First-principles data

At the PET-OMat-S+D3(BJ) (machine-learned potential) level, CaSrZnBi<sub>2</sub> [Cmc2<sub>1</sub>] shows an enthalpy of formation of -0.62 eV/atom.